Ga2SeS [P63mc]
functional: PBE+D3(BJ)
B0: 32 GPa